Calculations on In4AlAs2Bi3 [Imm2] with LDA yield a density of states within about 0.2 eV of the Fermi level of 0.049 states/eV per atom.
Calculations on CoAlSi [P21/m, no. 11] (under an applied pressure of 9 GPa) with PBEsol yield a density of states within about 0.2 eV of the Fermi level of 0.472 states/eV per atom.
Calculations on D022 NbPd3 [I4/mmm, no. 139] (under biaxial strain of -1% in the (110) plane) with r2SCAN yield a density of states within about 0.2 eV of the Fermi level of 0.448 states/eV per atom, a mean Fermi velocity of 4.773 10⁵ m/s, an energy relative to the unstrained cell of 3.736 meV/atom and a mean in-plane stress, positive in tension of -3.969 GPa.
Calculations on Ca2O2Cl3 [C2/m, no. 12] (uniaxially strained by -3% along [100]) with PBEsol yield a density of states within about 0.2 eV of the Fermi level of 0.624 states/eV per atom, an energy relative to the unstrained cell of 1.318 meV/atom and a uniaxial stress, positive in tension of -0.624 GPa.
Calculations on W2Mo [Cmmm, no. 65] with HSE06 yield a density of states within about 0.2 eV of the Fermi level of 0.380 states/eV per atom.
With vdW-DF2, we obtain for LaZnAl [C2/m, no. 12] (constrained to the LaNiAl lattice) (remark: doubtful: a control may not isolate what it is meant to, or may not be quite as described) a density of states within about 0.2 eV of the Fermi level of 0.416 states/eV per atom.
With r²SCAN+rVV10, we obtain for Sc4As3Te [Cmmm, no. 65] a density of states within about 0.2 eV of the Fermi level of 0.271 states/eV per atom.
With r²SCAN+SOC, we obtain for BaCaLi2Zn2 [P-3m1] a density of states within about 0.2 eV of the Fermi level of 0.775 states/eV per atom.